Lu3Zn3Ge2TaO14 (P321) was studied in hybrid DFT (HSE06), where its formation energy equals -2.5 eV/atom.

Within DFT (r2SCAN), FeMo(SO4)3 (P2_1/c) is found to have a formation energy of -1.5 eV/atom.

Within HSEsol, NaCuSe (P4/nmm) is found to have a formation energy of -0.8 eV/atom.

NiTa3S6 (P6_3/mcm) was studied in r²SCANh, where its formation energy equals -1.2 eV/atom.

Within r²SCAN+rVV10, LiBaAs7 (Ama2) is found to have a formation energy of -0.4 eV/atom.

C12N2Br2F8 (C2/c) was studied in r²SCAN+rVV10, where its formation energy equals -0.5 eV/atom.

MAX-phase Cr2GaN was studied in DFT (r2SCAN), where its formation energy equals -0.5 eV/atom.

KZrS2 (P-3m1) was studied in DFT (r2SCAN), where its formation energy equals -1.7 eV/atom.